First-principles data

Task: estimate the PBE result for orthorhombic CoNiAl₂ (space group Cmmm, #65) (+1% biaxial strain in (001), no Poisson relaxation).
Answer: density of states within about 0.2 eV of the Fermi level 0.657 states/eV per atom, energy relative to the unstrained cell 2.588 meV/atom and mean in-plane stress, positive in tension 3.436 GPa

Task: estimate the LDA result for hexagonal ZrWS₄ (space group P6̄m2, #187) (remark: doubtful).
Answer: density of states within about 0.2 eV of the Fermi level 0.196 states/eV per atom

Q: What does PBEsol give for tetragonal RhCoAl₂ (space group P4/mmm, #123) (-0.75% [100] uniaxial strain)?
A: The density of states within about 0.2 eV of the Fermi level is 0.378 states/eV per atom and the mean Fermi velocity is 3.722 10⁵ m/s.

Task: estimate the vdW-DF-cx result for hexagonal Ni₆Si₂Ge (space group P6̄, #174) (with the lattice vectors of Pd₆Si₂Ge).
Answer: density of states within about 0.2 eV of the Fermi level 0.380 states/eV per atom

Task: estimate the PBEsol result for RuCoSi4 (space group P4/mmm) (at 8 GPa).
Answer: density of states within about 0.2 eV of the Fermi level 0.392 states/eV per atom

Q: What does PBE give for a 2D slab of TeMoO₆ (remark: doubtful)?
A: The density of states within about 0.2 eV of the Fermi level is 0.194 states/eV per atom.

Task: estimate the LDA result for IrCo2Al (space group Immm) (remark: doubtful: the average over energy may be far from the value at the Fermi level itself, and can even change the other way).
Answer: density of states within about 0.2 eV of the Fermi level 1.106 states/eV per atom

Q: What does r²SCAN give for tetragonal Pb₂RuSnO₆ (space group I4/m, #87)?
A: The density of states within about 0.2 eV of the Fermi level is 0.355 states/eV per atom, the spin polarisation near the Fermi level is -98.54 % and the largest spin moment on one atom is 1.429 μB.

Q: What does rSCAN give for monoclinic TiNb₂TaC₄ (space group P2/m, #10) (biaxially strained by +1.6% in the (010) plane)?
A: The density of states within about 0.2 eV of the Fermi level is 0.333 states/eV per atom.

Q: What does TPSS give for CoSi (space group P63/mmc)?
A: The density of states within about 0.2 eV of the Fermi level is 0.486 states/eV per atom.

Q: What does AM05 give for orthorhombic Nb₂W₃ (space group Fmmm, #69) (biaxially strained by -1.5% in the (001) plane)?
A: The density of states within about 0.2 eV of the Fermi level is 0.493 states/eV per atom, the energy relative to the unstrained cell is 9.863 meV/atom and the mean in-plane stress, positive in tension is -6.795 GPa.

Task: estimate the PBEsol result for tetragonal AlCd₂ (space group I4/mmm, #139) (with the lattice vectors of AlAu₂).
Answer: density of states within about 0.2 eV of the Fermi level 0.376 states/eV per atom

Task: estimate the PBEsol result for trigonal Ga₂AlPSb₂ (space group P3m1, #156) (biaxially strained by +1.5% in the (0001) plane).
Answer: density of states within about 0.2 eV of the Fermi level 0.056 states/eV per atom, energy relative to the unstrained cell 4.176 meV/atom and mean in-plane stress, positive in tension 1.750 GPa

Task: estimate the PBE result for zinc-blende FeN (space group F-43m) (-1.6% uniaxial strain along [110]).
Answer: density of states within about 0.2 eV of the Fermi level 0.654 states/eV per atom, mean Fermi velocity 3.636 10⁵ m/s, energy relative to the unstrained cell 1.885 meV/atom and uniaxial stress, positive in tension -3.632 GPa

Task: estimate the rSCAN result for MoTiSSe3 (space group P3m1) (at 3 GPa).
Answer: density of states within about 0.2 eV of the Fermi level 0.308 states/eV per atom

Q: What does optB88-vdW give for cubic YS (space group Fm3̄m, #225) (with the lattice vectors of ScS)?
A: The density of states within about 0.2 eV of the Fermi level is 0.367 states/eV per atom, the mean Fermi velocity is 10.48 10⁵ m/s, the shear modulus (Hill average) is 71.14 GPa, the Young's modulus (Hill average) is 190.1 GPa, the elastic constant C11 is 491.2 GPa and the elastic constant C12 is 45.00 GPa.
In experiments on unstrained YS (NaCl type, Fm-3m), the shear modulus is 48.88 GPa (polycrystal).